r2SCAN meta-GGA gives W on Zr's site in monoclinic ZrO2 [P21/c] (charge +2) (remark: such values missed their lab check, which had only other elements) a defect-induced change in the 3d binding energy of one zirconium atom 3.4 Å from the center of the defect (initial-state model, relative to the perfect crystal) of 0.45 eV, a mean initial-state Zr 3d binding energy shift from the pristine crystal for 2 atoms at 3.5 Å from the defect centre, 3rd highest in value of 3 inequivalent sets there of 0.30 eV, an initial-state Zr 3d core-level shift (ΔBE) from pristine bulk for one atom in the shell 3.5 Å from the defect center, ranked 2nd of the shell's 3 site classes by decreasing value of 0.35 eV, a mean initial-state Zr 3d core-level shift (ΔBE) from the perfect lattice for 2 atoms in the shell 3.5 Å from the defect center, highest in value of the shell's 3 environments of 0.42 eV, a defect-induced change in the 3d binding energy of one zirconium atom 3.6 Å from the center of the defect (initial-state model, relative to the perfect crystal) of 0.35 eV and a defect-induced change in the 3d binding energy of one zirconium atom 4.0 Å from the center of the defect (initial-state model, relative to the perfect crystal) of 0.50 eV.